DFT results

| Crystal | Space group | System | Method | Remark | Result |
|---|---|---|---|---|---|
| cubic diamond (carbon) | - | beryllium substitutional paired with the vacancy, charge +1, spin 1/2, about Cs symmetry, nucleus: C with 3 C at 1.51 to 1.53 Å and 1 Be at 1.95 Å, 2.67 Å from the atom with the most spin, mean of 2 alike | DD-PBE0 on HSE06 geometries | may not be the lowest state of this charge | ¹³C isotropic hyperfine parameter a$_{iso}$ 21.1 MHz; dipolar part of the ¹³C hyperfine interaction, (A∥ − A$_{iso}$)/2 5.46 MHz; local spin population from Voronoi analysis 0.048 electrons |
| 3C-silicon carbide | F$\bar{4}$3m, No. 216 | gold substitutional on silicon, 3C polytype, charge +1, spin 1, about C1 symmetry, nucleus: C with 3 Si at 1.86 to 1.87 Å and 1 Au at 2.12 Å, with the most spin | PBEsol on HSE06 geometries | the ground state is unsure | ¹³C isotropic hyperfine parameter a$_{iso}$ 11.2 MHz; dipolar part of the ¹³C hyperfine interaction, (A∥ − A$_{iso}$)/2 12.9 MHz; local spin population from Voronoi analysis 0.304 electrons |
| c-boron nitride | - | carbon substitutional on nitrogen paired with a boron vacancy, charge -1, spin 1/2, about Cs symmetry, nucleus: C with 3 B at 1.56 Å, part of the defect, 2.75 Å from the atom with the most spin | r2SCAN on HSE06 geometries | in a test radical the isotropic part was over 25% off the all-electron value | ¹³C isotropic hyperfine parameter a$_{iso}$ 1.86 MHz; dipolar part of the ¹³C hyperfine interaction, (A∥ − A$_{iso}$)/2 -5.43 MHz |
| α-alumina | - | carbon substitutional on oxygen paired with a calcium substitutional on aluminum, charge -1, spin 1, about C1 symmetry, nucleus: C with 3 Al at 1.91 to 2.08 Å and 1 Ca at 2.34 Å, part of the defect and with the most spin | HSE06 | - | ¹³C isotropic hyperfine parameter a$_{iso}$ 25.3 MHz; dipolar part of the ¹³C hyperfine interaction, (A∥ − A$_{iso}$)/2 -35.6 MHz; local spin population from Voronoi analysis 1.497 electrons; N$_s$↑ − N$_s$↓ in the atom's PAW sphere 0.034 electrons; p contribution to the site's PAW-sphere spin magnetisation 0.775 electrons |